Calculated properties

crystal	system	functional	remark	onset of the O K-edge absorption (where the cross-section reaches 0.25 Mb) [eV]	centroid of the O K-edge absorption (over 528 to 548 eV) [eV]	peak energy of the O K-edge absorption (1st of 4 peaks) [eV]	peak energy of the O K-edge absorption (2nd of 4 peaks) [eV]	peak energy of the O K-edge absorption (3rd of 4 peaks) [eV]	peak energy of the O K-edge absorption (4th of 4 peaks) [eV]
non-crystalline InGaZnO<sub>4</sub>	O atom (neighbours Ga at 1.85 Å (which has 4 O), In at 2.15 Å (6 O), In at 2.37 Å (4 O), In at 2.44 Å (4 O); 3.06 Å from the defect) at an O vacancy (charge 0; the missing O was bonded to 2 In and 1 Zn; nearest metals In at 1.7 Å, In at 2.0 Å, Zn at 2.6 Å, Ga at 3.4 Å and Ga at 3.7 Å), broadened by 1 eV, energy scale aligned to the experimental peak of ZnO	LAK with a full core hole on r²SCAN geometries	such values missed their lab check; a learned potential made the glass	531.18	538.10	533.9	536.6	539.7	544.6